Computed values

According to HLE17, 1T-WSe<sub>2</sub> has a density of states within about 0.4 eV of the Fermi level of 0.545 states/eV per atom. According to HSE, ZrTi<sub>2</sub>PdO (space group I4/mcm) has a density of states within about 0.4 eV of the Fermi level of 0.545 states/eV per atom. At the HSE level, HfZr<sub>2</sub> (space group P6/mmm) shows a density of states within about 0.4 eV of the Fermi level of 0.612 states/eV per atom. According to r²SCAN, a neutral Cu interstitial in In5N2PAs2 (space group Cm) (30-atom cell) has a density of states within about 0.4 eV of the Fermi level of 0.094 states/eV per atom. According to HSE12, Na<sub>Nb</sub> in Nb<sub>4</sub>N<sub>5</sub> (space group I4/m) (on 1 of 16 sublattice sites) has a density of states within about 0.4 eV of the Fermi level of 0.091 states/eV per atom. According to HSE, CaPtAl<sub>2</sub> (space group R3m) has a density of states within about 0.4 eV of the Fermi level of 0.325 states/eV per atom. At the HSE level, Li substituting for Cu in infinite-layer SrCuO2 (space group P4/mmm) (1 in 8) (remark: doubtful: the cells may be in different spin or electronic states, so their differences needn't come from the stated change) shows a density of states within about 0.4 eV of the Fermi level of 0.123 states/eV per atom. At the r2SCAN+D3(BJ)-ATM level, Zr<sub>8</sub>N<sub>3</sub>O<sub>2</sub> (space group C2/m) shows a density of states within about 0.4 eV of the Fermi level of 0.477 states/eV per atom.